{"formula": "tetragonal CoTa₈Si₃", "sg": "P4/mcc, tetragonal", "xc": "r2SCAN", "net magnetic moment [μB per atom]": 0.00}
{"formula": "Sc₃InN (100) [Pm3̄m] grown on KCl (100) [Fm3̄m], lattice match 2", "xc": "r2SCAN+rVV10", "remark": "this method failed a lab check: work of separation", "work of separation [J/m²]": 0.299}